bare θ-TaN(0001), ending in Ta, surface Ta atom (bonded to 3 N, and to C of the adsorbate; level with the adsorbate-free surface's top heavy atom) beside reacted HCOOH (split into CH2O (on Ta) and O (on Ta)), adsorbed at an areal density of 1.12/nm²
functional: r2SCAN ΔSCF on r2SCAN+rVV10 geometries
remark: its lab check passed, but had no case like this; the surface is metastable, as it has a lower form; other products may be lower
ΔEB(Ta 4f7/2) relative to the substrate line: -1.06 eV
initial-state term of ΔEB(Ta 4f7/2) relative to the substrate line: -0.67 eV
Ta 4f7/2 final-state shift vs. the substrate line: -0.39 eV